MgZnSSe in P3m1, -1% biaxial strain in the (0001) plane | DFT (PBE) | unit-cell parameter a 3.997 Å | cell parameter along the c axis 26.66 Å | calculated density 3.614 g/cm3 | nearest-neighbor distance averaged over all atoms 2.438 Å | shortest Mg–neighbor distance in the first coordination shell 2.446 Å | longest Mg bond length in the first coordination shell 2.586 Å
Sn6S5Se in Amm2 | DFT (PBEsol) | unit-cell parameter a 12.21 Å | lattice constant b 4.065 Å | cell parameter along the c axis 11.36 Å | calculated density 5.606 g/cm3 | nearest-neighbor distance averaged over all atoms 2.613 Å | shortest Se–neighbor distance in the first coordination shell 2.728 Å
chalcopyrite GaCuSe2, -1.5% biaxial strain in the (001) plane | DFT (PBE) | unit-cell parameter a 5.587 Å | cell parameter along the c axis 11.45 Å | calculated density 5.411 g/cm3 | nearest-neighbor distance averaged over all atoms 2.428 Å | shortest Ga–neighbor distance in the first coordination shell 2.462 Å | longest Ga bond length in the first coordination shell 2.462 Å [experiment: unstrained GaCuSe2 (chalcopyrite, I-42d): a = 5.6 Å (X-ray diffraction), density 5.56 g/cm³]
BO2N, 2D sheet, +1% uniaxial strain in its plane, at right angles to a shortest lattice vector | DFT (PBEsol) | unit-cell parameter a 2.334 Å | lattice constant b 2.777 Å | nearest-neighbor distance averaged over all atoms 1.433 Å | height difference Δz between the highest and lowest atoms 2.617 Å | shortest O–neighbor distance in the first coordination shell 1.369 Å | longest O bond length in the first coordination shell 1.498 Å
tetragonal LaOF in P4/nmm, -2.4% uniaxial strain along [110] | DFT (PBEsol) | unit-cell parameter a 4.000 Å | cell parameter along the c axis 5.813 Å | calculated density 6.212 g/cm3 | nearest-neighbor distance averaged over all atoms 2.439 Å | shortest F–neighbor distance in the first coordination shell 2.590 Å | longest F bond length in the first coordination shell 2.907 Å [experiment: unstrained LaOF (CaF2 type, Fm-3m): density 6 g/cm³ (X-ray density from lattice constants, X-ray diffraction); unstrained LaOF (γ, PbFCl type, P4/nmm): a = 4.091, c = 5.852 Å]
WCeSr2S6 in P4/mmm, No. 123, at 2 GPa | DFT (PBEsol) | unit-cell parameter a 4.912 Å | cell parameter along the c axis 9.854 Å | calculated density 4.829 g/cm3 | nearest-neighbor distance averaged over all atoms 2.623 Å | shortest W–neighbor distance in the first coordination shell 2.346 Å | longest W bond length in the first coordination shell 2.456 Å
Pt3PdGeSi3 in Pm, -2.4% uniaxial strain along [010] | DFT (PBEsol) | unit-cell parameter a 5.663 Å | lattice constant b 3.506 Å | cell parameter along the c axis 6.074 Å | calculated density 11.68 g/cm3 | nearest-neighbor distance averaged over all atoms 2.446 Å | shortest Pt–neighbor distance in the first coordination shell 2.424 Å
hexagonal GaTe in P63/mmc | rev-vdW-DF2 | unit-cell parameter a 4.104 Å | cell parameter along the c axis 16.88 Å | calculated density 5.325 g/cm3 | nearest-neighbor distance averaged over all atoms 2.572 Å | shortest Ga nearest-neighbor distance 2.450 Å [experiment: a = 4.06, c = 16.96 Å (GaS type); GaTe (monoclinic, C2/m): density 5.44 g/cm³]
Zr2PbSrO6 in Pmm2, No. 25, -3.6% uniaxial strain along [010] | DFT (PBE) | unit-cell parameter a 4.159 Å | lattice constant b 8.048 Å | cell parameter along the c axis 4.406 Å | calculated density 6.454 g/cm3 | nearest-neighbor distance averaged over all atoms 2.138 Å | shortest Pb–neighbor distance in the first coordination shell 2.507 Å
SiGe in Pmma, No. 51, +3.6% uniaxial strain along [001] | DFT (PBE) | unit-cell parameter a 3.923 Å | lattice constant b 3.929 Å | cell parameter along the c axis 5.799 Å | calculated density 3.743 g/cm3 | nearest-neighbor distance averaged over all atoms 2.419 Å | shortest Ge–neighbor distance in the first coordination shell 2.440 Å
La2BeSb2Te in P-6m2, No. 187 | r2SCAN meta-GGA | unit-cell parameter a 4.785 Å | cell parameter along the c axis 11.80 Å | calculated density 4.669 g/cm3 | nearest-neighbor distance averaged over all atoms 2.762 Å | shortest Te–neighbor distance in the first coordination shell 3.491 Å | longest Te bond length in the first coordination shell 3.491 Å
GaCsO2 in Fd-3m, No. 227, at 10 GPa | r2SCAN meta-GGA | unit-cell parameter a 8.184 Å | calculated density 5.685 g/cm3 | nearest-neighbor distance averaged over all atoms 2.177 Å | shortest Cs–neighbor distance in the first coordination shell 3.393 Å | longest Cs bond length in the first coordination shell 3.544 Å | volumetric strain -8.607 %
Lu2YF9 in P-3m1, No. 164, +2% uniaxial strain along [11-20] | DFT (PBEsol) | unit-cell parameter a 3.875 Å | cell parameter along the c axis 12.84 Å | calculated density 5.986 g/cm3 | nearest-neighbor distance averaged over all atoms 2.200 Å | shortest Lu–neighbor distance in the first coordination shell 2.131 Å | longest Lu bond length in the first coordination shell 2.311 Å
Zn5MgO6 in Cm, No. 8, +1.2% uniaxial strain along [100] | DFT (PBE) | unit-cell parameter a 17.24 Å | lattice constant b 3.272 Å | cell parameter along the c axis 5.254 Å | calculated density 5.012 g/cm3 | nearest-neighbor distance averaged over all atoms 1.997 Å | shortest Mg–neighbor distance in the first coordination shell 1.982 Å
Na3SbSeS3 in R3m, No. 160, -1.5% biaxial strain in the (0001) plane | r2SCAN meta-GGA | unit-cell parameter a 9.926 Å | cell parameter along the c axis 6.643 Å | calculated density 3.216 g/cm3 | nearest-neighbor distance averaged over all atoms 2.576 Å | shortest S–neighbor distance in the first coordination shell 2.337 Å | longest S bond length in the first coordination shell 2.337 Å
In4Co2Y5 in Pbam, No. 55 | DFT (PBE) | unit-cell parameter a 7.982 Å | lattice constant b 18.00 Å | cell parameter along the c axis 3.585 Å